- AlN in P6₃mc, No. 186, N knock-on, B4 (wurtzite) structure, knock-on atom with 4 bonds to Al, 192-atom box at 0 K, impulse tilted about 3° from one bond and directed towards its other end, 3° from aiming at a first neighbour, at 71° to the c axis, Al atom at forward distance 1.9 Å and lateral offset 0.1 Å: r²SCAN molecular dynamics (remark: not checked against measurements; from the kinematics of one head-on collision with a free atom) minimum H ion energy to give the threshold recoil (for any lasting damage) 149 eV, minimum He ion energy to give the threshold recoil (for any lasting damage) 54.1 eV, minimum B ion energy to give the threshold recoil (for any lasting damage) 38.0 eV, minimum F ion energy to give the threshold recoil (for any lasting damage) 38.3 eV, minimum Ar ion energy to give the threshold recoil (for any lasting damage) 48.6 eV, minimum As ion energy to give the threshold recoil (for any lasting damage) 70.5 eV
- reaction SiHCl₂Br(g) + e⁻ → SiCl₂Br⁺(g) + H⁻(g) + e⁻: r²SCAN-D4//ωB97X-D3(BJ) (remark: not checked against measurements) thermochemical threshold energy at 0 K 10.82 eV